Computed values

Crystal & Symmetry & System & Method & Remark & Result \\
\hline
InGaZnO$_{4}$ (amorphous, low density, 4.75 g/cm³) & - & Ga atom (bonded to 4 O; 3.20 Å from the defect) at interstitial H (charge -1; as H on metal; nearest metals In at 1.9 Å, In at 2.1 Å, In at 2.8 Å, In at 2.8 Å and Zn at 2.9 Å) & DFT (r2SCAN) & not checked against measurements; a learned potential made the glass; the structure isn't a minimum in HSE06; usually not the lowest form at this charge; without the cell's charged background, about 0.2 eV higher per unit of positive charge; with the core hole its sign may differ & Ga 1s binding energy shift in the initial-state approximation, relative to the Ga mean in the pristine film -0.28 eV; initial-state contribution to the Ga 1s binding energy shift, referenced to the same atom with no defect present -0.11 eV \\
BAs & F-43m & slip by 1/2[1-10] on (111), in the shuffle set, under 2% compressive biaxial strain in the plane & DFT (r2SCAN) & not checked against measurements & γ$_{us}$ (normal relaxation only) 3146 mJ/m²; position of the unstable stacking fault as a fraction of the slip vector (normal relaxation only) 0.5; τ$_{max}$ (relaxed only along the normal) 33.04 GPa \\
the reaction 2 Ru(C6H6)(chd)(g) + 3 SiH4(g) → Ru2Si3(s) + 2 C6H6(g) + 6 C2H2(g) + 8 H2(g) & - & chd: 1,3-cyclohexadiene & r2SCAN+rVV10//rev-vdW-DF2 & this method missed its lab check, putting depositions too far uphill & electronic energy of reaction 9.47 eV; reaction Gibbs energy at 200 °C with all gaseous species at partial pressures of 1 bar 0.85 eV; reaction Gibbs energy at 300 °C with all gaseous species at partial pressures of 1 bar -0.70 eV; reaction Gibbs energy at 400 °C with all gaseous species at partial pressures of 1 bar -2.28 eV \\
bare hexagonal La$_{2}$O$_{3}$(0001) surface & - & C atom (in C3H9Si; bonded to 3 H and Si; one of 2 alike) of the adsorbed product of the step SiMe3(NMe2) → SiMe3* + NMe2*, surface concentration Γ = 0.83 nm⁻² & r2SCAN ΔSCF on r2SCAN+rVV10 geometries & not checked against measurements; the product may have lower forms; a little less sure, as it converged slowly & C 1s binding energy shift vs. C bound to 3 H and Si in gas-phase DMATMS -0.79 eV; C 1s binding energy shift due to final-state screening (reference: carbon attached to 3 H and one Si in an isolated SiMe3(NMe2) molecule) -1.04 eV \\
the gas-phase dissociation iPr-fmd⁺ (rearranged) → (CH3)2CHNCNCH(CH3)2 + H⁺ & - & parent molecule: the neutral radical of the N,N'-diisopropylformamidinato ligand & ωB97M-V//ωB97X-D3(BJ) & not checked against measurements & dissociation energy (T = 0 K) 9.29 eV \\
tetragonal (P42/nmc) HfO$_{2}$ doped with 6.25 at.% Te (cation basis) & - & 0 GPa, Hf$_{30}$Te$_{2}$O$_{64}$ quasirandom supercell, single configuration & hybrid DFT (HSE06) & not checked against measurements; the tetragonal cell is distorted, and is tetragonal only on average & mean high-frequency relative permittivity 4.52 \\
reaction RuO* → Ru* + O* on Ru/Si-terminated CsCl-type RuSi(110) & - & - & rev-vdW-DF2 & this method puts whole depositions too far uphill & energy of reaction with all species adsorbed separately -0.24 eV \\
Cu & Fm$\bar{3}$m & substitutional Ag impurity (AgCu) & DFT (r2SCAN) & not checked against measurements & E$_{sol}$(Ag) vs. bulk Ag 0.56 eV \\
gaseous NiCl2(NHMe2) & - & name: dichloro(dimethylamine)nickel & B2GP-PLYP-D3(BJ)//ωB97X-D3(BJ) & the singlet is spin-contaminated, so the true gap may differ much & triplet-to-singlet electronic energy change 0.53 eV \\
splitting of CHNH$_{2}$* into NH$_{2}$* and CH* on the silicon-terminated (021) face of ZrSi$_{2}$ (c the shortest axis, b the longest) & - & - & harmonic transition-state theory on r2SCAN+rVV10//rev-vdW-DF2 & the same calculation in rev-vdW-DF2 missed its lab check on barriers & log10(k$_{f}$/s⁻¹) at 200 °C -1.3; log10(k$_{f}$/s⁻¹) at 300 °C 1.2; log10(k$_{f}$/s⁻¹) at 400 °C 3.0; log10 of the reverse rate coefficient in s⁻¹ per surface site at 300 °C, for unit coverages of the reacting species -14.0 \\
reaction MoH2(cyclo[C(CHCH3)CHCHCHCH])(EtCp)* → MoH2(EtCp)* + cyclo[C(CHCH3)CHCHCHCH]* on Mo(110) & - & - & r2SCAN+rVV10//rev-vdW-DF2 & this method puts whole depositions too far uphill & energy of reaction with all species adsorbed separately -0.33 eV \\
α-Al2O3 & R-3c & Ge on Al's site next to a vacancy of Al, charge +1, spin 3/2, about C3 symmetry, nucleus: Ge with 6 O at 1.86 to 1.94 Å, part of the defect, 3.82 Å from the atom with the most spin & DD-PBE0 on HSE06 geometries & a state with opposed spins is lower; the ground state is unsure; the isotropic part lacks core polarization & ⁷³Ge Fermi contact hyperfine interaction 0.26 MHz; uniaxial part (A∥ − A$_{iso}$)/2 of the Ge-73 hyperfine tensor -0.03 MHz \\
hydroxylated monoclinic HfO2(-111), with 2.3 terminal OH and 2.3 bridging OH per nm² & - & surface O atom (bonded to 3 Hf, and to Hf of the adsorbate; 1.2 Å below the adsorbate-free surface's top heavy atom) beside the adsorbed product of the step O-Hf(C5H5)(NMe2)2* + H2O → O-Hf(C5H5)(NMe2)(OH)* + HNMe2 (earlier: HfCp(NMe2)3 binds at O-H and loses NMe2 as HNMe2), coverage 0.76 per nm² & r2SCAN ΔSCF on r2SCAN+rVV10 geometries & its lab check passed, but had no case like this; the product may have lower forms & O 1s binding energy (referenced to the vacuum level of the adsorbate-free surface, calibrated to one measured line) 535.17 eV; O 1s relative binding energy (substrate line set to zero) -0.04 eV; O 1s core-level shift excluding final-state screening, relative to the same line of the substrate -0.09 eV; O 1s XPS shift due to final-state effects, measured from the substrate's own peak 0.05 eV \\
gas-phase reaction HiPr-amd → CH3CH(CH3)NC(CH3)NC(CH3)CH3 + H2 & - & HiPr-amd: N,N'-diisopropylacetamidine & RPBE//PBE0-D3(BJ) & the same calculation in ωB97M-V missed its lab check on main-group barriers & single-step activation enthalpy at 298 K 190.5 kJ mol⁻¹ \\
amorphous SiO$_{2}$ with an OH density of 4.1 per nm², holding the product of O-H* + MoO$_{2}$Br$_{2}$ → O-MoO$_{2}$Br* + HBr & - & reaction MoO2Br* + H2 → MoHOBr(OH)*, supercell area 1.45 nm², p$_{gas}$ = 10 Pa & transition-state theory on r2SCAN+rVV10 & not checked against measurements; a lower path may exist; one patch of a glass that a learned potential made; the slab has a lower form; with estimated vibrations & log10 of the prefactor of the reaction from the adsorbed state in s⁻¹ at 250 °C 10.6; base-10 logarithm of the unimolecular rate constant from the adsorbed state in s⁻¹ at 250 °C -2.9 \\
hydroxylated monoclinic ZrO$_{2}$($\bar{1}$11) with a bridging OH coverage of 4.5 per nm², in which 1.5 OH per nm² have been replaced by Br & - & 1.33 nm² surface cell & r2SCAN+rVV10 & - & broken back-bond count per simulation cell 0.0 \\